First-principles data

* Sr2GaMnO5F [Pmmm], +4.5% shear strain between [100] and [001]: DFT-PBE (remark: not the ground state) largest on-site spin moment 2.579 μ_B